We ran PBEsol+DMFT on PtPd2In (P4/mmm) and found that its largest long-lived d-shell local moment in the paramagnetic state is 0.038 μ_B, its largest instantaneous d-electron local moment is 0.713 μ_B and its m*/m_band is 1.033.
We ran PBEsol+DMFT on CoHf₃Sb₂Zr₃ (P6̄2m) and found that its largest long-lived d-shell local moment in the paramagnetic state is 0.106 μ_B, its largest instantaneous d-electron local moment is 1.446 μ_B and its m*/m_band is 1.050.
We ran PBEsol+DMFT on Br₆GeMn₂ (P3̄1c) and found that its largest long-lived d-shell local moment in the paramagnetic state is 4.870 μ_B and its largest instantaneous d-electron local moment is 4.883 μ_B.
When MoNb₂S₂Se₄ (P3m1) is calculated with PBEsol+DMFT, the largest long-lived d-shell local moment in the paramagnetic state is 0.255 μ_B, the largest instantaneous d-electron local moment is 1.753 μ_B and the m*/m_band is 1.165.
When FeNi7B4 (Cmm2) (+4.5% shear strain between [001] and [010]) is calculated with PBEsol+DMFT, the largest long-lived d-shell local moment in the paramagnetic state is 0.992 μ_B, the largest instantaneous d-electron local moment is 1.963 μ_B and the m*/m_band is 1.745.
We ran PBEsol+DMFT on Mn₃NbZn₈ (P3m1) (at 10 GPa) and found that its largest long-lived d-shell local moment in the paramagnetic state is 3.203 μ_B and its largest instantaneous d-electron local moment is 3.394 μ_B.
When Ba₂CrNbO₆ (Fm3̄m) is calculated with PBEsol+DMFT (remark: not the ground state), the largest long-lived d-shell local moment in the paramagnetic state is 2.878 μ_B and the largest instantaneous d-electron local moment is 3.039 μ_B.
We ran PBEsol+DMFT on CuNiRh₄ (P3m1) and found that its largest long-lived d-shell local moment in the paramagnetic state is 0.349 μ_B, its largest instantaneous d-electron local moment is 1.315 μ_B and its m*/m_band is 1.463.
We ran PBEsol+DMFT on NbS (P6̄m2) (+1.5% uniaxial strain along [1-100]) and found that its largest long-lived d-shell local moment in the paramagnetic state is 0.121 μ_B, its largest instantaneous d-electron local moment is 1.719 μ_B and its m*/m_band is 1.123.
When AgCrPd₂ (P4/mmm) (at 8 GPa) is calculated with PBEsol+DMFT, the largest long-lived d-shell local moment in the paramagnetic state is 4.199 μ_B and the largest instantaneous d-electron local moment is 4.307 μ_B.
We ran PBEsol+DMFT on NiO₄V (Imma) (+2.4% biaxial strain in the (001) plane) and found that its largest long-lived d-shell local moment in the paramagnetic state is 0.917 μ_B, its largest instantaneous d-electron local moment is 1.425 μ_B and its m*/m_band is 3.787.
When SrRh2SiGe (Fmm2) (Fmm2 order) is calculated with PBEsol+DMFT, the largest long-lived d-shell local moment in the paramagnetic state is 0.026 μ_B, the largest instantaneous d-electron local moment is 1.152 μ_B and the m*/m_band is 1.045.
When WIrCo2 (Cmcm) (+1.6% biaxial strain in the (010) plane, other dimensions held) is calculated with PBEsol+DMFT, the largest long-lived d-shell local moment in the paramagnetic state is 0.294 μ_B, the largest instantaneous d-electron local moment is 1.483 μ_B and the m*/m_band is 1.478.
When Fe₁₇La₂ (R3̄m) is calculated with PBEsol+DMFT, the largest long-lived d-shell local moment in the paramagnetic state is 1.408 μ_B, the largest instantaneous d-electron local moment is 2.212 μ_B and the m*/m_band is 2.865.
We ran PBEsol+DMFT on CrHfN₄Ti₂ (R3m) (at 2 GPa) and found that its largest long-lived d-shell local moment in the paramagnetic state is 1.830 μ_B and its largest instantaneous d-electron local moment is 2.387 μ_B.
When NbPt₄S₆Se₄ (P3m1) is calculated with PBEsol+DMFT, the largest long-lived d-shell local moment in the paramagnetic state is 0.233 μ_B, the largest instantaneous d-electron local moment is 1.704 μ_B and the m*/m_band is 1.162.
We ran PBEsol+DMFT on Ga₂GeMn₅ (I4̄m2) (+2% biaxial strain in the (001) plane) (remark: not the ground state; doubtful: the result may owe much to the strain of another method's geometry) and found that its largest long-lived d-shell local moment in the paramagnetic state is 2.436 μ_B and its largest instantaneous d-electron local moment is 2.917 μ_B.
We ran PBEsol+DMFT on BaCaFeO₆Sr (P4₂/mmc) and found that its largest long-lived d-shell local moment in the paramagnetic state is 2.662 μ_B and its largest instantaneous d-electron local moment is 2.963 μ_B.
When CaCdCu₄O₆ (P2₁/m) is calculated with PBEsol+DMFT, the largest long-lived d-shell local moment in the paramagnetic state is 0.826 μ_B and the largest instantaneous d-electron local moment is 0.932 μ_B.
When CsCl-type InRh (-0.5% biaxial strain in the (110) plane) is calculated with PBEsol+DMFT, the largest long-lived d-shell local moment in the paramagnetic state is 0.092 μ_B, the largest instantaneous d-electron local moment is 1.142 μ_B and the m*/m_band is 1.141.
We ran PBEsol+DMFT on La2NiO4 (Cmce) (at 2.5 GPa) and found that its largest long-lived d-shell local moment in the paramagnetic state is 1.789 μ_B and its largest instantaneous d-electron local moment is 1.855 μ_B.
We ran PBEsol+DMFT on AlCr₂O₆Y (R3) and found that its largest long-lived d-shell local moment in the paramagnetic state is 2.912 μ_B and its largest instantaneous d-electron local moment is 3.054 μ_B.
When VTe (Cmcm) (on the lattice of VSe) is calculated with PBEsol+DMFT, the largest long-lived d-shell local moment in the paramagnetic state is 1.650 μ_B and the largest instantaneous d-electron local moment is 2.410 μ_B.
We ran PBEsol+DMFT on BiIn₂Ni₆SbSn₄ (P1) and found that its largest long-lived d-shell local moment in the paramagnetic state is 0.047 μ_B, its largest instantaneous d-electron local moment is 0.964 μ_B and its m*/m_band is 1.183.
We ran PBEsol+DMFT on CrInTe₄ (P2/m) (-3% uniaxial strain along [010]) and found that its largest long-lived d-shell local moment in the paramagnetic state is 2.968 μ_B and its largest instantaneous d-electron local moment is 3.264 μ_B.
When AuMnS₂ (C2/c) (on the lattice of AuCoS2) is calculated with PBEsol+DMFT, the largest long-lived d-shell local moment in the paramagnetic state is 2.207 μ_B and the largest instantaneous d-electron local moment is 2.643 μ_B.
When corundum-type V2O3 (R-3c) is calculated with PBEsol+DMFT, the largest long-lived d-shell local moment in the paramagnetic state is 1.632 μ_B, the largest instantaneous d-electron local moment is 2.064 μ_B and the m*/m_band is 4.884.
When ZrFeCo4 (F-43m) (-1.2% biaxial strain in the (001) plane) is calculated with PBEsol+DMFT, the largest long-lived d-shell local moment in the paramagnetic state is 2.546 μ_B and the largest instantaneous d-electron local moment is 2.754 μ_B.
We ran PBEsol+DMFT on HfMn2AsP (P4/mmm) and found that its largest long-lived d-shell local moment in the paramagnetic state is 0.378 μ_B, its largest instantaneous d-electron local moment is 1.882 μ_B and its m*/m_band is 1.402.
We ran PBEsol+DMFT on AgGePd₂ (P4/mmm) and found that its largest long-lived d-shell local moment in the paramagnetic state is 0.022 μ_B, its largest instantaneous d-electron local moment is 0.693 μ_B and its m*/m_band is 1.024.
When MnSe₈V₃ (R3̄m) is calculated with PBEsol+DMFT (remark: not the ground state), the largest long-lived d-shell local moment in the paramagnetic state is 3.023 μ_B and the largest instantaneous d-electron local moment is 3.282 μ_B.
We ran PBEsol+DMFT on Mg2NiGaO6 (R3) (-1% biaxial strain in the (0001) plane) and found that its largest long-lived d-shell local moment in the paramagnetic state is 0.089 μ_B, its largest instantaneous d-electron local moment is 1.205 μ_B and its m*/m_band is 1.050.